Formula, Symmetry, Case, Functional, Remark, Result
amorphous AlOF model, -, "reaction Al* + 3 F* + 2 Hhfac(g) → Al vacancy + AlF(hfac)2(g) + 2 HF(g) at a top Al atom (originally bonded to 4 F and 2 O), rebuilt surface structure, A_cell = 1.39 nm²", HSE06-D3(BJ)//r2SCAN+rVV10, r2SCAN+rVV10 missed its lab check on which materials etch; one site of one small amorphous model, overall ΔE per removed atom 4.24 eV
zinc-blende InSb, -, sulfur substituting for antimony (SSb), r2SCAN+rVV10, -, "net atomic charge of S from Bader analysis, defect charge state +1 -0.97 e"
beta-Si₃N₄, -, "boron substituting for silicon (BSi), M_tot = 1 μ_B at q = 0, M_tot = 0 μ_B at q = -1", HISS, -, "generalized coordinate change ΔQ, charge states 0/-1 1.32 amu^½ Å; largest atom displacement on changing charge state, 0/-1 0.18 angstrom"
"hydroxylated (111) surface of MgO bearing 13.1 bridging OH groups per nm², following replacement of 1.1 of these groups per nm² with chlorine", -, lateral cell area of 0.92 nm², r2SCAN+rVV10, -, "avg. Bader partial charge, added Cl on 3 Mg -0.88 e; d(Cl-Mg), mean for added Cl bonded to 3 Mg 2.621 angstrom"
gaseous ZnCl2, -, name: zinc dichloride, ωB97M-V without VV10//ωB97X-D3(BJ), -, μ_tot 0.01 D
ordered Hf₀.₅Zr₀.₅O₂, "Pc, #7", "yttrium substituting for zirconium (YZr), defect with net charge -1 in the polar orthorhombic polymorph, (001) planes occupied alternately by hafnium and zirconium", r²SCAN, -, average Bader charge of 2 O atoms 2.2 Å from the defect center -1.35 e; average Bader charge of 4 O atoms 2.3 Å from the defect center -1.34 e; net Bader charge of one oxygen atom located 2.4 Å from the centre of the defect -1.34 e; net Bader charge of one oxygen atom located 3.1 Å from the centre of the defect -1.33 e; net Bader charge of one hafnium atom located 3.4 Å from the centre of the defect 2.65 e; average Bader charge of 3 Hf atoms 3.5 Å from the defect center 2.65 e
halite-type AlN with lutetium replacing 41.7% of the host cations, -, "stress-free, Al₂₈Lu₂₀N₄₈ SQS supercell, one configuration", LDA, the same calculation in r2SCAN+rVV10 missed its lab check, total energy relative to the wurtzite structure 119.2 meV per formula unit
gas-phase dissociative electron attachment e⁻ + Si(OH)(OEt)3 → Si(OH)(OEt)2⁻ + OEt, -, -, PBE0-D3(BJ)//ωB97X-D3(BJ), not checked against measurements; a structure keeps a stray imaginary mode, reaction threshold energy from thermochemistry at 0 K 3.69 eV
a 4-atom Mg cluster on W(110), -, "lowest form found, unreacted with the surface", GGA-PBEsol, the same calculation in r2SCAN+rVV10 missed its lab check, "binding energy per atom relative to isolated adatoms (positive = bound) 0.06 eV; excess energy per atom relative to the bulk metal -0.62 eV; cohesive energy per atom of the adsorbed cluster, including its bonding to the surface, vs. free atoms (positive = bound) 2.34 eV; fragmentation energy into adsorbed clusters of 2 and 2 atoms 0.16 eV"
gaseous Zn(allyl)2, -, name: bis(allyl)zinc, ωB97X-D3(BJ), -, ZPE 3.802 eV
polar orthorhombic (Pca21) HfO2 with La on 6.25% of the cation sites and compensating vacancies on 1.56% of the O sites, -, "(111) film at +1% biaxial strain, one quasi-random Hf30La2O63 cell", r2SCAN+rVV10, not checked against measurements, "average clamped static dielectric constant 23.2; low-frequency dielectric constant along the growth direction at constant strain 22.4; average high-frequency dielectric constant ε∞ 4.70; κ along the long axis a (static, fixed strain) 20.4; static dielectric constant along b at fixed strain 24.3; κ along the polar axis c (static, fixed strain) 24.8"
gaseous InF2Br, -, name: bromodifluoroindium, ωB97M-V without VV10//ωB97X-D3(BJ), -, μ_tot 1.82 D
adsorbed Ti(C₆H₆) on Al-terminated Al₃Ti(110), -, -, rev-vdW-DF2, -, adsorbate net charge from Bader charge analysis 0.48 e; ΔΦ (after minus before adsorption) at one adsorbate per 1.4 nm² -0.45 eV; highest adsorbate normal-mode frequency (harmonic approximation) 3117 cm⁻¹
"substrate-free HfO₂ film 5 cation layers thick, cut parallel to the (111) plane of the cubic Fm-3m crystal", -, surface loading of 2 H₂O for every 44 Å² of each face, r2SCAN+rVV10, "this method missed its lab check; the film left that phase as it relaxed, and what it became depends on the search; the bare film was held to its symmetry", reaction energy per H₂O taken up by the bare film (negative if exothermic) -1.690 eV
cation-codoped polar orthorhombic ZrO₂ containing Y (3.12% of cation sites) and Ta (3.12% of cation sites), -, "no applied stress, Zr₃₀YTaO₆₄ quasirandom supercell (one configuration), homogeneous reversal via polar-spacer layer interchange", HSE06 on r2SCAN+rVV10 geometries, "not checked against measurements; the band's highest image may be no saddle; may be too low, as this method's own top may lie elsewhere; another path to the same state is lower", polarisation switching barrier 36.6 meV per formula unit
NHCHCHN(ads) on NiAl(110) with Al/Ni termination, -, -, rev-vdW-DF2, -, adsorbate net charge from Bader charge analysis -1.66 e; ΔΦ (after minus before adsorption) at one adsorbate per 0.94 nm² -0.68 eV; highest adsorbate normal-mode frequency (harmonic approximation) 3471 cm⁻¹
α-cristobalite SiO2(101) with 4.9 single silanols per nm², -, "etch step (*CH2)SiF2(CH3) + HF(g) + NH3(g) → *CH3 + NH3(g) + SiF3(CH3)(g) (HF breaking the last Si-C back bond, with NH3 as the proton's relay), 1.63 nm² cell", r2SCAN+rVV10, the saddle covers only a later part of the step, Si-F distance at the transition state (a bond that the reaction forms) 1.62 Å; N-H distance at the transition state (a bond that the reaction forms) 1.02 Å; C-H distance at the transition state (a bond that the reaction forms) 1.49 Å; fluorine–hydrogen separation in the transition state for the bond that breaks 2.69 angstrom; nitrogen–hydrogen separation in the transition state for the bond that breaks 1.25 angstrom; silicon–carbon separation in the transition state for the bond that breaks 2.46 angstrom
Co at the Σ5 (210)[001] symmetric tilt grain boundary in bcc Nb, -, one solute atom per 0.98 nm², GGA-PBEsol, "only its sign in r2SCAN was checked against measurements; the two sides sheared, so it depends on the coverage", "solute-induced change in the work of separation per solute atom in the Rice-Wang model, lowest-energy site on either fracture surface (negative = embrittling) 0.69 eV"
bare Ru(0001), -, "reaction aniline → NHPh* + H* (by N-H scission), 1.01 nm² cell", r2SCAN+rVV10, this method missed its lab check on barriers, surface reaction barrier starting from the adsorbed state 0.95 eV; transition-state energy relative to the separated reactants -2.53 eV
gas-phase dissociative ionization e⁻ + SiCl2(NCMe) → SiCl(NCMe)⁺ + Cl + 2 e⁻, -, NCMe: acetonitrile, PBE0-D3(BJ)//ωB97X-D3(BJ), not checked against measurements, reaction threshold energy from thermochemistry at 0 K 10.19 eV
gas-phase ion-pair formation e⁻ + VO(OMe) → VO⁺ + OCH3⁻ + e⁻, -, -, ωB97M-V//ωB97X-D3(BJ), not checked against measurements, reaction threshold energy from thermochemistry at 0 K 9.75 eV
S in place of one Mo atom 1.4 Å below the Mo(100) surface, -, S relaxes off the site, BEEF-vdW on rescaled rev-vdW-DF2 geometries, "the same calculation in rev-vdW-DF2 missed its lab check on pure metals; metastable, as a structure with a displaced host atom lies over 1 eV lower", "E_sub (S from H₂S(g) − H₂(g), Mo to Mo(s)) 0.83 eV; ΔE_seg (this site minus the equivalent site at 4.6 Å depth) -1.01 eV"
a-In–Ga–Zn–O with cation ratio In:Ga:Zn = 2:1:1, -, "In atom (bonded to 6 O; 3.04 Å from the defect) at interstitial H (charge -1; as a hydroxyl; nearest metals Ga at 2.4 Å, In at 2.5 Å, In at 2.6 Å, Zn at 2.7 Å and In at 3.0 Å)", LAK on r2SCAN geometries, "such values missed their lab check, which had only other elements; a learned potential made the glass; it may ionize in a larger cell; metals trap two of the electrons, and in HSE06 such forms are almost never as stable as charge +1", C_Q (e²qQ/h) of ¹¹⁵In 189 MHz
isolated neutral Zn–Cd diatomic system, -, "spin-polarized (unrestricted), lowest state found", scalar-relativistic r2SCAN, -, number of unpaired electrons (nα − nβ) at r = 0.35 Å 0.00; number of unpaired electrons (nα − nβ) at r = 0.4 Å 0.00; number of unpaired electrons (nα − nβ) at r = 0.45 Å 0.00; number of unpaired electrons (nα − nβ) at r = 0.5 Å 2; number of unpaired electrons (nα − nβ) at r = 0.6 Å 2; number of unpaired electrons (nα − nβ) at r = 0.7 Å 2